Simulation summary

Al2C4Ta3Ti3 (P-3m1, trigonal); SCAN; calculated band gap: 0.00 eV
LiBiO2 (R-3m); PBE0@PBE; calculated band gap: 2.82 eV
SnO, sheet, +2.4% biaxial strain in its plane; WC; calculated band gap: 2.68 eV
Hf2ZrTiO8 (Pmm2); r2SCANh; calculated band gap: 4.67 eV
zirconium(I) chloride (ZrCl), 2D sheet, -0.8% in-plane biaxial strain; DFT (PBEsol); calculated band gap: 0.00 eV
α-calcium difluoride, +3% strain along [001], no Poisson relaxation; revPBE+D3(BJ); calculated band gap: 7.11 eV; vs measured: unstrained CaF2 (Fm-3m): band gap = 12.1 eV (bulk)
CdSiTe4Zn (C2, monoclinic); PBE0@PBE; calculated band gap: 2.77 eV
HfSnS4 (P-3m1); LDA (VWN); calculated band gap: 0.78 eV
CTiZr2 (P63/mmc, hexagonal), +1.6% biaxial strain parallel to (0001), zero out-of-plane strain; DFT (LDA); calculated band gap: 0.00 eV
GaIn3S2Se2 (P3m1, trigonal), P = 1.5 GPa; r2SCAN+rVV10; calculated band gap: 1.00 eV
YHO2 (Pnma), on the lattice of ScHO2; DFT (PBE); calculated band gap: 5.36 eV
ClPZr (P3m1, trigonal), +1.2% (0001) biaxial strain; GW (G0W0 from PBE); calculated band gap: 2.40 eV